First-principles data

gas-phase reaction GeCl4(PH3) → GeCl4 + PH3 by ωB97M(2)//PBE0-D3(BJ) (remark: not checked against measurements; a ligand is only loosely held) -> bond dissociation enthalpy at 298 K 2.5 kJ/mol
gas-phase reaction NbCl4(OtBu) → NbCl4 + OtBu by ωB97M(2)//PBE0-D3(BJ) (remark: not checked against measurements) -> bond dissociation enthalpy at 298 K 346.8 kJ/mol
gas-phase reaction B(OMe)3 → B(OMe)2 + OMe by CCSD(T)//PBE0-D3(BJ) (remark: not checked against measurements) -> bond dissociation enthalpy at 298 K 566.4 kJ/mol
gas-phase reaction SnCl2(AsH3) → SnCl2 + AsH3 by PBE0-D3(BJ) (remark: not checked against measurements) -> bond dissociation enthalpy at 298 K 39.8 kJ/mol, reaction entropy at 298 K and 1 bar 128 J/(mol K)
gas-phase reaction CoCp(CO)(NH3) → CoCp(NH3) + CO by ωB97M(2)//PBE0-D3(BJ) (remark: this method missed its lab check; a ground state's spin is unsure) -> bond dissociation enthalpy at 298 K 128.6 kJ/mol
the gas-phase reaction Hf(NCO)(OMe)3 → Hf(OMe)3 + NCO by ωB97M(2)//PBE0-D3(BJ) (remark: not checked against measurements) -> bond dissociation enthalpy at 298 K 529.5 kJ/mol
gas-phase reaction MoMeCl5 → MoCl5 + Me by ωB97M(2)//PBE0-D3(BJ) -> bond dissociation enthalpy at 298 K 62.6 kJ/mol
gas-phase reaction Mg(dmae)2 → Mg(dmae) + dmae, dmae: 2-dimethylaminoethoxo by r2SCAN-D4//PBE0-D3(BJ) (remark: not checked against measurements) -> bond dissociation enthalpy at 298 K 441.1 kJ/mol
gas-phase reaction Ni(CO)3(PF3) → Ni(CO)2(PF3) + CO by ωB97M-V//PBE0-D3(BJ) (remark: this method missed its lab check; unsure, as CCSD(T) disagrees) -> bond dissociation enthalpy at 298 K 108.6 kJ/mol, Gibbs energy of reaction at 298 K and 1 bar 58 kJ/mol, Gibbs energy of reaction at 500 K and 1 bar 23 kJ/mol, Gibbs energy of reaction at 700 K and 1 bar -11 kJ/mol
gas-phase reaction Cr(CO)5(NCMe) → Cr(CO)4(NCMe) + CO, NCMe: acetonitrile by ωB97M-V//PBE0-D3(BJ) (remark: this method missed its lab check) -> bond dissociation enthalpy at 298 K 142.9 kJ/mol, Gibbs energy of reaction at 298 K and 1 bar 91 kJ/mol, Gibbs energy of reaction at 500 K and 1 bar 55 kJ/mol, Gibbs energy of reaction at 700 K and 1 bar 19 kJ/mol
the gas-phase reaction SnCpCl3 → SnCl3 + Cp by ωB97M-V//PBE0-D3(BJ) (remark: not checked against measurements) -> bond dissociation enthalpy at 298 K 216.3 kJ/mol, Gibbs energy of reaction at 298 K and 1 bar 160 kJ/mol, Gibbs energy of reaction at 500 K and 1 bar 120 kJ/mol, Gibbs energy of reaction at 700 K and 1 bar 80 kJ/mol
gas-phase reaction InCl(OH)2 → In(OH)2 + Cl by ωB97M(2)//PBE0-D3(BJ) (remark: not checked against measurements) -> bond dissociation enthalpy at 298 K 368.2 kJ/mol
the gas-phase reaction AsMe3 → AsMe2 + Me by ωB97M(2)//PBE0-D3(BJ) -> bond dissociation enthalpy at 298 K 279.4 kJ/mol
the gas-phase reaction VCl3(NiPr2) → VCl3 + NiPr2 by r2SCAN-D4//PBE0-D3(BJ) (remark: not checked against measurements) -> bond dissociation enthalpy at 298 K 286.3 kJ/mol
gas-phase reaction W(PF3)6 → W(PF3)5 + PF3 by PBE0-D3(BJ) (remark: this method missed its lab check) -> bond dissociation enthalpy at 298 K 214.1 kJ/mol, reaction entropy at 298 K and 1 bar 209 J/(mol K)
gas-phase reaction BMe2F → BMe2 + F by PBE0-D3(BJ) (remark: not checked against measurements) -> bond dissociation enthalpy at 298 K 689.0 kJ/mol, reaction entropy at 298 K and 1 bar 145 J/(mol K)
gas-phase reaction Zr(NH2)(NMe2)3 → Zr(NH2)(NMe2)2 + NMe2 by ωB97M-V//PBE0-D3(BJ) (remark: not checked against measurements) -> bond dissociation enthalpy at 298 K 363.0 kJ/mol, Gibbs energy of reaction at 298 K and 1 bar 311 kJ/mol, Gibbs energy of reaction at 500 K and 1 bar 274 kJ/mol, Gibbs energy of reaction at 700 K and 1 bar 239 kJ/mol
gas-phase reaction SiH3 → SiH2 + H by ωB97M-V//PBE0-D3(BJ) -> bond dissociation enthalpy at 298 K 280.2 kJ/mol, Gibbs energy of reaction at 298 K and 1 bar 249 kJ/mol, Gibbs energy of reaction at 500 K and 1 bar 227 kJ/mol, Gibbs energy of reaction at 700 K and 1 bar 204 kJ/mol
gas-phase reaction ScCp2Cl → ScCp2 + Cl by ωB97M(2)//PBE0-D3(BJ) (remark: not checked against measurements) -> bond dissociation enthalpy at 298 K 496.0 kJ/mol
gas-phase reaction SbMe2(SiH3) → SbMe2 + SiH3 by CCSD(T)//PBE0-D3(BJ) -> bond dissociation enthalpy at 298 K 241.3 kJ/mol
gas-phase reaction BF3(py) → BF3 + pyridine, py: pyridine by ωB97M(2)//PBE0-D3(BJ) (remark: this method missed its lab check) -> bond dissociation enthalpy at 298 K 100.0 kJ/mol
gas-phase reaction Hf(OMe)4(PH3) → Hf(OMe)4 + PH3 by CCSD(T)//PBE0-D3(BJ) (remark: not checked against measurements) -> bond dissociation enthalpy at 298 K 10.0 kJ/mol
gas-phase reaction YCl3(SMe2) → YCl3 + Me2S by r2SCAN-D4//PBE0-D3(BJ) (remark: not checked against measurements) -> bond dissociation enthalpy at 298 K 122.2 kJ/mol
gas-phase reaction VPhCl3 → VCl3 + Ph by ωB97M(2)//PBE0-D3(BJ) (remark: not checked against measurements) -> bond dissociation enthalpy at 298 K 238.0 kJ/mol
gas-phase reaction Al(NMe2)2 → Al(NMe2) + NMe2 by PBE0-D3(BJ) (remark: not checked against measurements) -> bond dissociation enthalpy at 298 K 195.1 kJ/mol, reaction entropy at 298 K and 1 bar 170 J/(mol K)
the gas-phase reaction ZnEt2(NH2Me) → ZnEt2 + MeNH2 by PBE0-D3(BJ) (remark: not checked against measurements) -> bond dissociation enthalpy at 298 K 39.9 kJ/mol, reaction entropy at 298 K and 1 bar 162 J/(mol K)
gas-phase reaction Ti(MeCp)(NMe2)3 → Ti(MeCp)(NMe2)2 + NMe2 by CCSD(T)//PBE0-D3(BJ) (remark: not checked against measurements) -> bond dissociation enthalpy at 298 K 298.6 kJ/mol
gas-phase reaction Pd(MeCp)2 → Pd(MeCp) + MeCp by ωB97M-V//PBE0-D3(BJ) (remark: not checked against measurements; unsure, as CCSD(T) disagrees; a ground state's spin is unsure) -> bond dissociation enthalpy at 298 K 223.4 kJ/mol, Gibbs energy of reaction at 298 K and 1 bar 164 kJ/mol, Gibbs energy of reaction at 500 K and 1 bar 122 kJ/mol, Gibbs energy of reaction at 700 K and 1 bar 80 kJ/mol
gas-phase reaction TiI2 → TiI + I by PBE0-D3(BJ) -> bond dissociation enthalpy at 298 K 339.3 kJ/mol, reaction entropy at 298 K and 1 bar 119 J/(mol K)
gas-phase reaction CoCl2(PH3) → CoCl2 + PH3 by r2SCAN-D4//PBE0-D3(BJ) (remark: this method missed its lab check) -> bond dissociation enthalpy at 298 K 72.1 kJ/mol
gas-phase reaction Ir(acac)(chd) → Ir(chd) + acac, acac: acetylacetonato, chd: 1,3-cyclohexadiene by ωB97M(2)//PBE0-D3(BJ) (remark: not checked against measurements) -> bond dissociation enthalpy at 298 K 516.2 kJ/mol
the gas-phase reaction WEt6 → WEt5 + Et by PBE0-D3(BJ) -> bond dissociation enthalpy at 298 K 113.7 kJ/mol, reaction entropy at 298 K and 1 bar 244 J/(mol K)